DFT results

[scalar-relativistic LDA] free pair of neutral silver and lutetium atoms, lowest-energy electronic solution found, vs. two non-interacting atoms (remark: not checked against measurements): interaction energy (0.4 Å apart) = 7506.6 eV, interaction energy (0.45 Å apart) = 5201.1 eV, interaction energy (0.5 Å apart) = 3648.9 eV, interaction energy (0.6 Å apart) = 1939.7 eV, interaction energy (0.7 Å apart) = 1100.3 eV, interaction energy (0.8 Å apart) = 638.0 eV
[scalar-relativistic MP2] an isolated pair of neutral C and Y atoms, lowest electronic state found, relative to the separate atoms (remark: not checked against measurements): interaction energy (1.5 Å apart) = -0.628 eV, interaction energy (1.6 Å apart) = -2.091 eV
[scalar-relativistic MP2] an isolated pair of neutral C and Ga atoms, lowest electronic state found, relative to the separate atoms (remark: not checked against measurements): interaction energy (0.4 Å apart) = 763.9 eV, interaction energy (0.45 Å apart) = 543.4 eV, interaction energy (0.5 Å apart) = 388.8 eV, interaction energy (0.6 Å apart) = 209.9 eV, interaction energy (0.7 Å apart) = 121.3 eV, interaction energy (0.8 Å apart) = 73.66 eV
[scalar-relativistic CCSD(T)] an isolated pair of neutral Ti and Ge atoms, lowest electronic state found, relative to the separate atoms (remark: not checked against measurements): interaction energy (0.25 Å apart) = 7674.1 eV, interaction energy (0.3 Å apart) = 4976.9 eV, interaction energy (0.35 Å apart) = 3415.9 eV, interaction energy (0.4 Å apart) = 2443.2 eV, interaction energy (0.45 Å apart) = 1714.0 eV, interaction energy (0.5 Å apart) = 1216.2 eV
[scalar-relativistic Hartree-Fock] free pair of neutral molybdenum and rhenium atoms, lowest-energy electronic solution found, vs. two non-interacting atoms (remark: not checked against measurements): interaction energy (0.8 Å apart) = 638.6 eV, interaction energy (0.9 Å apart) = 378.4 eV, interaction energy (1 Å apart) = 226.5 eV
[scalar-relativistic MP2] free pair of neutral lithium and nickel atoms, lowest-energy electronic solution found, vs. two non-interacting atoms (remark: not checked against measurements): interaction energy (0.7 Å apart) = 58.45 eV, interaction energy (0.8 Å apart) = 32.87 eV, interaction energy (0.9 Å apart) = 19.33 eV, interaction energy (1.4 Å apart) = 1.651 eV, interaction energy (1.5 Å apart) = 0.555 eV, interaction energy (1.6 Å apart) = -0.238 eV
[scalar-relativistic MP2] free pair of neutral strontium and lutetium atoms, lowest-energy electronic solution found, vs. two non-interacting atoms (remark: not checked against measurements): interaction energy (1.1 Å apart) = 141.2 eV, interaction energy (1.2 Å apart) = 92.94 eV, interaction energy (1.3 Å apart) = 62.62 eV, interaction energy (1.4 Å apart) = 42.80 eV, interaction energy (1.5 Å apart) = 29.60 eV, interaction energy (1.6 Å apart) = 20.63 eV
[scalar-relativistic r2SCAN] an isolated pair of neutral He and Se atoms, lowest electronic state found, relative to the separate atoms (remark: not checked against measurements): interaction energy (1.3 Å apart) = 3.474 eV, interaction energy (1.4 Å apart) = 2.638 eV, interaction energy (1.5 Å apart) = 2.168 eV, interaction energy (1.6 Å apart) = 1.912 eV, interaction energy (1.8 Å apart) = 1.392 eV, interaction energy (2 Å apart) = 0.734 eV